Simulation summary

HISS gives the (11-20) facet of rhombohedral Mn$_{2}$ZnC [R-3m] (4.2-Å-thick slab) an electronic density of states near the Fermi level (within about 0.2 eV) of 0.299 states/eV per atom, a spin polarisation near the Fermi level of 13.11 % and a maximum spin magnetic moment on a single atom of 3.392 μB. DFT (PBEsol) gives the (11-20) surface of BaNiSn2 [R-3m] (6.5 Å film) an electronic density of states near the Fermi level (within about 0.2 eV) of 0.720 states/eV per atom. rev-vdW-DF2 predicts that a (110) film of Hf3RhCu2 (about 9 Å thick ({110} on the underlying cubic axes), with Au for the outermost Cu) has an electronic density of states near the Fermi level (within about 0.2 eV) of 0.869 states/eV per atom. DFT (PBEsol) predicts that a (010) film of Nb2C (about 8 Å thick) has an electronic density of states near the Fermi level (within about 0.2 eV) of 0.713 states/eV per atom.